thallium lead fluoride (TlPbF3) (P4/nmm) / r2SCAN+rVV10 / formation energy -2.29 eV per atom
uranium tantalum nitride (UTa4N4) (I4/m) / r2SCAN / formation energy -1.25 eV per atom
lead aluminum osmium oxide (Pb2AlOsO6) (R-3) / r2SCAN / formation energy -1.68 eV per atom
sodium cobalt oxide (Na3CoO4) (Pmn21) / r2SCAN / formation energy -1.36 eV per atom
Pr10Si6O20CN6 (P1) / r2SCAN / formation energy -2.96 eV per atom
YPtSn intermetallic (F-43m) / PBE / formation energy -1.03 eV per atom
Au2Ra3O4Br2 (I4/mmm) / rev-vdW-DF2 / formation energy -1.69 eV per atom
PI4Cl3 (P-1) / r2SCAN+D4 / formation energy -0.39 eV per atom
BaCoC2O6 (R-3m) / r2SCAN / formation energy -1.89 eV per atom
palladium chloride (Imma) / r2SCAN+rVV10 / formation energy -0.63 eV per atom; vs experiment: PdCl2 (phase not stated): formation enthalpy -199 kJ/mol, or -0.687 eV/atom (298 K)
Th6O3N3Te8 (Amm2) / r2SCAN+rVV10 / formation energy -2.05 eV per atom
lithium niobium nitride (LiNbN2) (P21/m) / r2SCAN+rVV10 / formation energy -1.15 eV per atom
platinum tin antimonide (Pt2Sn3Sb3) (R-3) / r2SCAN / formation energy -0.39 eV per atom
KLiLa2O4 (Pmc21) / r2SCAN+rVV10 / formation energy -2.89 eV per atom
AlAg2Te2I (I-4m2) / r2SCANh / formation energy -0.42 eV per atom
Eu3(PO4)2 (P-3m1) / r2SCAN+rVV10 / formation energy -3.08 eV per atom